DFT results

formula	system	method	remark	density [g/cm³]
amorphous Ru50Ta50	without spin	RPBE on rescaled r2SCAN cells	not checked against measurements; a learned potential made the glass	14.03